Calculated properties

We ran r²SCAN on the V(N)⁰ defect in anti-rutile Ti2N (24-atom cell) and found that its density of states within about 0.4 eV of the Fermi level is 0.559 states/eV per atom.
We ran GGA-PBEsol on a (11-20)-oriented surface of rhombohedral ordered Ga0.5Al0.5Sb [R3m, #160] (8.7 Å film) and found that its ionization energy is 4.72 eV.